First-principles data

- GaB3As4 [P3m1]: PBEsol enthalpy of formation 0.06 eV/atom